Calculated properties

ordered In0.8Ga0.2P0.4Sb0.6 [R3m] was studied in PET-OMat-S (machine-learned potential), where its volume equals 31 Å³/atom.
Pb2MgSn2S5 [R-3m] was studied in HISS, where its volume equals 24 Å³/atom.
Within PET-MAD-S 1.6 (machine-learned potential), Ba2PdPtH8 [C2/m] is found to have a bulk modulus of 31 GPa.
AuZn5 [P-62m] (-1% biaxial strain in the (0001) plane) was studied in DFT-HSE06, where its density of states within about 0.2 eV of the Fermi level equals 0.156 states/eV per atom, its energy relative to the unstrained cell equals 1.138 meV/atom and its mean in-plane stress, positive in tension equals -1.318 GPa.
ordered Si2.5Ge1.5C [Cm] was studied in DFT-HSE06, where its volume equals 16 Å³/atom.
Rb2PtBr6 (rubidium hexabromoplatinate(IV)) [Fm-3m] (on the lattice of Rb2PtCl6) was studied in DD-r2SCANH, where its calculated smallest direct gap equals 2.647 eV.
Within B1WC, MgTe [R-3m] is found to have a calculated band gap of 2.9 eV. Experimentally, MgTe (zincblende, F-43m) has a band gap of 3.4 eV (direct, low temperature).
ordered ZnS0.25Se0.5Te0.25 [Amm2] was studied in DFT-r2SCAN, where its hole mass (harmonic mean over directions) equals 0.278 m_e and its highest zone-centre vibration of the computed cell equals 279.6 cm⁻¹.
Within DFT-PBEsol, MnNiGa [P63/mmc] is found to have a volume of 12 Å³/atom.
Within DFT-PBEsol, Na2GeN2 [I4/mmm] is found to have a calculated band gap of 0.4 eV.
Within DFT-r2SCAN, LiBaSb [P4/nmm] (remark: doubtful) is found to have a mean electron mass of 0.58 m_e.
3R-NbSe2 [R3m] was studied in rVV10 (remark: without LO-TO splitting), where its top optical phonon equals 266 cm-1.
Within DFT-HSE06, Cu4ZnAl [C2/m] (-1.5% biaxial strain in the (100) plane) is found to have a volume of 12 Å³/atom.
ordered In0.5Ga0.5As0.5P0.5 [P-4m2] (-0.75% uniaxial strain along [001]) was studied in DFT-PBEsol, where its lowest optical phonon at the zone centre (negative if imaginary) equals 47.99 cm⁻¹.
ordered Mg0.2Cd0.4Zn0.4Se [Imm2] (on the lattice of MgCd2Zn2S5) was studied in DFT-PBEsol, where its mean distance to the nearest neighbour equals 2.410 Å and its mean distance from the Se site to its 4 nearest neighbours equals 2.427 Å.
Within DFT-PBEsol, TaMo4 [I4/m] (+1.2% biaxial strain in the (001) plane) (remark: without LO-TO splitting) is found to have a top optical phonon of 253 cm-1.
Within DFT-PBEsol, ordered PbGe3.5Si0.5 [Cm] is found to have a density of states within about 0.4 eV of the Fermi level of 0.126 states/eV per atom and a highest zone-centre vibration of the computed cell of 359.8 cm⁻¹.
Within DFT-r2SCAN, NaRhS2 [P-3m1] (-1% uniaxial strain along [11-20]) is found to have an energy relative to the unstrained cell of 0.734 meV/atom and a uniaxial stress, positive in tension of -1.330 GPa.
TiRuAl2 [P4/mmm] was studied in PET-OMAD-S (machine-learned potential), where its energy of formation equals -0.5 eV/atom.
NbPt2 [I4/mmm] was studied in DFT-HSE06, where its bulk modulus equals 263 GPa.
HfTiCoNi [Amm2] was studied in DFT-PBEsol, where its transverse speed of sound in a polycrystal equals 1.790 km/s and its elastic Debye temperature equals 248.7 K.
CaVSb2 [R3m] was studied in DFT-PBEsol (remark: doubtful: it relaxed to a cell whose proportions differ from the given one's by over 8%), where its density of states within about 0.2 eV of the Fermi level equals 0.873 states/eV per atom, its mean Fermi velocity equals 2.556 10⁵ m/s, its spin polarisation near the Fermi level equals 71.37 %, its shear modulus (Hill average) equals 14.66 GPa, its Young's modulus (Hill average) equals 40.57 GPa and its elastic constant C11 equals 65.43 GPa.
Within DFT-r2SCAN, SnB2TiS6 [R-3] is found to have a volume of 20 Å³/atom.
Within WC+SOC, beta-elemental tin (-0.8% biaxial strain in the (100) plane) is found to have a density of states within about 0.2 eV of the Fermi level of 0.483 states/eV per atom and a mean Fermi velocity of 12.35 10⁵ m/s.
TaNi6Al [P4/mmm] was studied in BEEF-vdW, where its volume equals 12 Å³/atom.
Within r2SCAN+SOC, MgHfPd [P4/nmm] (remark: doubtful: it includes the strain energy of another functional's geometry) is found to have an energy of formation of -0.5 eV/atom.
RbNaCdS2 [I-4m2] was studied in HSE03, where its calculated smallest direct gap equals 2.358 eV.
MnV2O4 [Fd-3m] was studied in PET-OMat-S (machine-learned potential) (remark: not the ground state; without LO-TO splitting), where its top optical phonon equals 638 cm-1.
OF2 (oxygen difluoride) [I41/amd] (at 2 GPa) was studied in PET-OMat-S+D3(BJ) (machine-learned potential) (remark: without LO-TO splitting), where its top optical phonon equals 950 cm-1.
TaAu [Cmme] (at 10 GPa) was studied in DFT-PBEsol, where its calculated band gap equals 0.0 eV.
Within RPA@r2SCAN, ordered Mg0.5Cd0.5RhN [P4/mmm] (remark: doubtful: it includes the strain energy of another functional's geometry) is found to have an energy of formation of 0.1 eV/atom.
Within r2SCAN+D3(BJ), LuSnSbO6 [P312] is found to have a lowest optical phonon at the zone centre (negative if imaginary) of 122.7 cm⁻¹, a mean electronic relative permittivity of 3.776, a long-wavelength refractive index (mean over directions) of 1.943 and a birefringence (extraordinary less ordinary index) of -0.112.